cubic Y₂O₃, (Oᵢ + Oᵢ) complex, C1 geometry, q = 0 by RPBE at r2SCAN's lattice => smallest bond length r(O–O) in the defect center 1.483 angstrom, bond length O–O, 2nd shortest at the defect 1.491 angstrom
hydroxylated (0001) surface of hexagonal La₂O₃ with 10.0 OH groups per nm², surface O atom (bonded to O and 3 La; 2.6 Å below the adsorbate-free surface's top heavy atom) beside reacted Cl2 (split into 2 × Cl (on La)), areal coverage of 0.83 per square nanometer by r2SCAN+rVV10 (remark: one of several forms of this termination; the surface is metastable, as it has a lower form; other products may be lower) => O–O bond length 1.47 angstrom, shortest O–La bond length 2.49 angstrom, largest bonded O–La distance 2.52 angstrom
fluorinated monoclinic HfO2(001), with 7.6 bridging F per nm², surface O atom (bonded to O and 3 Hf; 2.8 Å below the adsorbate-free surface's top heavy atom) beside reacted F2 (split into 2 × F (on Hf)), coverage 0.95 per nm² by r2SCAN+rVV10 (remark: one of several forms of this termination; the surface is metastable, as it has a lower form; other products may be lower) => O–O bond length 1.47 angstrom, shortest O–Hf bond length 2.20 angstrom, largest bonded O–Hf distance 2.26 angstrom
baddeleyite (ZrO₂), (Ge_Zr + Oᵢ) complex, charge state +2, 3-fold coordinated O site, C1 symmetry by r²SCAN => smallest bond length r(O–O) in the defect center 1.474 angstrom, bond length O–O, 2nd shortest at the defect 1.488 angstrom, total spin moment m_spin 0 μB
corundum (Al₂O₃), (Y_Al + Oᵢ) complex, C1 geometry, q = +1 by HSE06 at r2SCAN's lattice => O–O bond length at the defect 1.312 angstrom